Bi2IrSe4Cl (C2/m) was studied in r²SCAN+rVV10, where its nearest neighbours (Ir–Se) equals 2.51 Å, its nearest neighbours (Bi–Se) equals 2.78 Å and its nearest neighbours (Bi–Cl) equals 3.06 Å.
Within DFT (r2SCAN), YCuO3 (P63cm) is found to have an electrons per atom (filled shells, Y 4d) of 1.1, a band centre from the Fermi level (filled shells, Y 4d) of -3.58 eV, an electrons per atom (filled shells, Cu 3d) of 9.1, a band centre from the Fermi level (filled shells, Cu 3d) of -3.14 eV, an electrons per atom (filled shells, O 2p) of 4.9 and a band centre from the Fermi level (filled shells, O 2p) of -3.06 eV.
Cs3Pr2SmSe6 (C2/m) was studied in r²SCAN+rVV10, where its electron density of states mass equals 1.2 m_e, its effective density of conduction states at 300 K equals 3.3e+19 per cm³, its distance to the next conduction band equals 0.46 eV, its hole mass equals 0.83 m_e, its hole density of states mass equals 1.5 m_e and its effective density of valence states at 300 K equals 4.8e+19 per cm³.
Within DFT (r2SCAN), La$_3$Mg$_3$Pt$_2$Au (P$\bar{6}$2m, No. 189) is found to have an absorption of a small sphere in water (400 to 700 nm) of 24 μm²/μm³ and an absorption of a small sphere in water (700 to 1350 nm) of 5.6 μm²/μm³.
Rb$_3$Ce$_2$PuTe$_6$ (C2/m, No. 12) was studied in r²SCAN+rVV10, where its electrons per atom (filled shells, Pu 5f) equals 5.3, its band centre from the valence band top (filled shells, Pu 5f) equals -1.05 eV, its electrons per atom (filled shells, Te 5s) equals 1.7, its band centre from the valence band top (filled shells, Te 5s) equals -10.41 eV, its electrons per atom (filled shells, Te 5p) equals 4.7 and its band centre from the valence band top (filled shells, Te 5p) equals -2.05 eV.
ZnPt2O6 (P-31m) was studied in DFT (r2SCAN) (remark: metallic, and in good metals electrons carry most of the heat), where its bulk over shear modulus equals 2.90, its longitudinal sound speed equals 4.95 km/s, its transverse sound speed equals 2.41 km/s, its mean sound speed equals 2.70 km/s, its Debye temperature equals 362 K and its minimum lattice thermal conductivity equals 1.1 W/(m K).
Within DFT (r2SCAN), Hf$_4$Ta$_2$C$_3$As$_3$ (C2/c, No. 15) is found to have a volume of 15.2 Å³/atom.
Li$_2$Fe$_3$(P$_2$O$_7$)$_2$ (P2$_1$/c, No. 14) was studied in hybrid DFT (HSE06), where its calculated least direct gap equals 4.00 eV.
Within r²SCAN+rVV10, Bi$_3$P (R3m, No. 160) is found to have a width of hyperbolic range of 0.00 eV and a mean interband ε2 from 800 to 2500 nm of 62.
LaAu$_3$Al$_2$ (Cmmm, No. 65) was studied in DFT (r2SCAN), where its width of hyperbolic range equals 0.00 eV and its mean interband ε2 from 800 to 2500 nm equals 23.
Nb4W3Cr (P4/mmm) was studied in DFT (r2SCAN), where its states at the Fermi level per eV per atom of its element (Nb 4d) equals 0.49, its states at the Fermi level per eV per atom of its element (W 5d) equals 0.58 and its states at the Fermi level per eV per atom of its element (Cr 3d) equals 1.14.
Cr$_6$RuSi (Pm$\bar{3}$, No. 200) was studied in DFT (r2SCAN), where its states at the Fermi level equals 0.20 per eV per atom.
When BiSI (Pnma) is measured, the optical gap is 1.64 eV (optical absorption). Within hybrid DFT (HSE06), BiSI (P2$_1$/m, No. 11) is found to have a calculated band gap of 2.13 eV.
Within DFT (r2SCAN), Ag$_7$Au$_3$In$_2$ (Cmmm, No. 65) is found to have an electrons per atom (filled shells, Ag 4d) of 9.8, a band centre from the Fermi level (filled shells, Ag 4d) of -4.86 eV, an electrons per atom (filled shells, Au 5d) of 9.7, a band centre from the Fermi level (filled shells, Au 5d) of -4.49 eV, an electrons per atom (filled shells, In 5s) of 1.5 and a band centre from the Fermi level (filled shells, In 5s) of -5.60 eV.
Within DFT (r2SCAN), MgAg$_7$Ga$_2$Sn$_2$ (Cmmm, No. 65) is found to have a states at Fermi level with spin-orbit coupling of 0.33 per eV per atom.
Within DFT (r2SCAN), ScCu$_6$In$_6$ (Immm, No. 71) is found to have a unscreened plasma energy of free electrons of 5.15 eV, a least unscreened plasma energy over polarisations of 4.91 eV, a lowest plasmon of 12.26 eV, a sunlight absorbed by an opaque piece of 34 %, a daylight through a 10 nm film of 14 % and a width of hyperbolic range of 0.00 eV.
Within DFT (r2SCAN), Sc4CuAu2Zn (R-3m) is found to have a field gradient Vzz (Cu) of 0.30 ×10²¹ V/m², a field gradient's asymmetry (Cu) of 0.00, a quadrupole coupling size (Cu) of 1.60 MHz, a highest NQR line (Cu) of 0.799 MHz, a field gradient Vzz (Zn) of -0.51 ×10²¹ V/m² and a field gradient's asymmetry (Zn) of 0.00.
Within DFT (r2SCAN), K$_6$TlF$_{12}$ (R$\bar{3}$, No. 148) is found to have an other spins edge below the valence band top of 0.01 eV and an other spins edge above the conduction band bottom of 3.31 eV.
Within DFT (r2SCAN), La$_6$Sn$_3$O$_2$ (I4/mmm, No. 139) is found to have an interband ε2 (3 eV) of 11 and an interband ε2 (5 eV) of 6.7.
Within DFT (r2SCAN), Ag$_5$Te$_4$ (P$\bar{1}$, No. 2) is found to have a nearest neighbours (Ag–Te) of 2.78 Å.
Pb$_6$(BAs$_4$O$_{16}$)(AsO$_4$) (P$\bar{4}$, No. 81) was studied in DFT (r2SCAN), where its electrons per atom (filled shells, As 4s) equals 0.5, its band centre from the valence band top (filled shells, As 4s) equals -8.64 eV, its electrons per atom (filled shells, As 4p) equals 1.2, its band centre from the valence band top (filled shells, As 4p) equals -4.85 eV, its electrons per atom (filled shells, O 2p) equals 4.9 and its band centre from the valence band top (filled shells, O 2p) equals -2.70 eV.
Within DFT (r2SCAN), Au$_2$GaGe (R3m, No. 160) is found to have an electrons per atom (filled shells, Ge 4s) of 1.7, a band centre from the Fermi level (filled shells, Ge 4s) of -8.21 eV, an electrons per atom (filled shells, Ge 4p) of 2.7 and a band centre from the Fermi level (filled shells, Ge 4p) of -3.56 eV.
Mg$_4$HfNb$_3$N$_8$ (R$\bar{3}$m, No. 166) was studied in DFT (r2SCAN), where its resistivity times mean free path along worst axis equals 42.6 ×10⁻¹⁶ Ω m².
C15H13ClN2O (P21) was studied in r²SCAN+rVV10, where its electrons per atom (filled shells, C 2p) equals 2.7, its band centre from the valence band top (filled shells, C 2p) equals -4.61 eV, its electrons per atom (filled shells, H 1s) equals 0.7, its band centre from the valence band top (filled shells, H 1s) equals -5.76 eV, its electrons per atom (filled shells, O 2p) equals 4.7 and its band centre from the valence band top (filled shells, O 2p) equals -2.78 eV.
Within r²SCAN+rVV10, La$_6$Si$_2$AsTe$_3$ (C2/m, No. 12) is found to have an absorption of a small sphere in water (400 to 700 nm) of 12 μm²/μm³ and an absorption of a small sphere in water (700 to 1350 nm) of 6.2 μm²/μm³.
CsNa$_2$Cd$_2$F$_7$ (I4/mmm, No. 139) was studied in hybrid DFT (HSE06), where its calculated least direct gap equals 6.89 eV and its calculated band gap with spin-orbit coupling equals 5.50 eV.
Ca3AgAu (Pm) was studied in DFT (r2SCAN), where its energy of formation equals -0.42 eV/atom.
Pr$_6$N$_3$S$_4$Cl (Pnma, No. 62) was studied in DFT (r2SCAN), where its mean Bader basin volume (Pr) equals 20.2 Å³, its mean Bader basin volume (N) equals 18.8 Å³, its mean Bader basin volume (S) equals 29.9 Å³ and its mean Bader basin volume (Cl) equals 26.6 Å³.
Within r²SCAN shifted to the HSE06 gap, NaCeON (R$\bar{3}$m, No. 166) is found to have a refractive index at 589 nm (across c) of 3.01 and a refractive index at 589 nm (along c) of 2.76.
TiMo (Cmmm, No. 65) was studied in DFT (r2SCAN), where its net moment equals 0.00 μB/atom.
Mg$_8$Au (I4/mmm, No. 139) was studied in DFT (r2SCAN), where its mean Bader basin volume (Mg) equals 16.6 Å³ and its mean Bader basin volume (Au) equals 55.4 Å³.
Within r²SCAN+rVV10, Cs$_2$NaAmI$_6$ (Fm$\bar{3}$m, No. 225) is found to have an effective density of valence states at 300 K of 1.8e+20 per cm³, a distance to the next valence band of its spin of 0.00 eV and a distance to the valence top of the other spin of 0.40 eV.